When hexagonal Cs₂Mo₃O₉(TeO₃) (space group No. 173) is calculated with r2SCAN, the static k value is 13.
When BaS2O3 (space group Pnma) is calculated with HSE06, the static k value is 15.
When rhombohedral InSbSe₂ (space group No. 160) is calculated with r2SCAN, the static k value is 110.
When monoclinic TbInTa₂O₈ (space group No. 3) is calculated with r2SCAN, the static k value is 19.
When monoclinic TiO(SeO₃) (space group No. 14) is calculated with HSE06, the static k value is 11.
When trigonal LiScS₂ (space group No. 164) is calculated with r2SCAN, the static k value is 19.
We ran r2SCAN+rVV10 on monoclinic AcGaO₃ (space group No. 8) and found that its static k value is 14.
We ran r2SCAN on InHS2 (space group Pmn21) and found that its static k value is 19.
When rhombohedral CsClF₂ (space group No. 166) is calculated with HSE06, the static k value is 7.
We ran r2SCAN+rVV10 on Rb2TeI2Cl4 (space group C2/m) and found that its static k value is 10.
When monoclinic AuOCl (space group No. 14) is calculated with r2SCAN+rVV10, the static k value is 8.
We ran r2SCAN+rVV10 on PbS (space group I41/amd) and found that its static k value is 226. In the lab, PbS (rock salt, Fm-3m) shows a static permittivity of 170 (300 K).